Simulation summary

Q: What does r2SCAN give for the Si_2O≡Si• dangling bond with added CH3, near the HfO2/Si(001) interface (0.5 Å inside the Si from interface 1, where its top (001) surface meets HfO2) (remark: one site in one model; shallow levels aren't counted; a lower structure may be missing)?
A: The stable charge state throughout the Si band gap is 0.00 e.

Task: estimate the RPBE//r2SCAN+rVV10 result for the etch step *Ta + *OH + HF(g) + H2O(g) → *Ta-F + H2O(g) + H2O(g) (HF turning OH into H2O, with H2O as the proton's relay) on amorphous Ta2O5 with a surface OH density of 4.7 nm⁻² (at a site with one Ta that starts bonded to O at 1.88, O at 1.89, O at 1.90, O at 1.91 and O at 2.05 Å, 1.27 nm² cell) (remark: not checked against measurements; a better way to the gas may need less; one patch of a glass that a learned potential made; the saddle may be that of another motion; the surface is metastable, as it has a lower form).
Answer: overall reaction barrier, taken as the greatest climb from any state to a later one on the energy profile including desorption 0.70 eV